Calculated properties

Within PBEsol on HSE06 geometries, Zn replacing Ga paired with the As vacancy in zinc-blende GaAs (F-43m) (q = -1, S = 1/2, approximate Cs symmetry) (remark: this charge is never the stable one) is found to have a sum of As atomic spin populations of 0.37 electrons, a sum of Ga atomic spin populations of 0.62 electrons and a sum of Zn atomic spin populations of 0.01 electrons.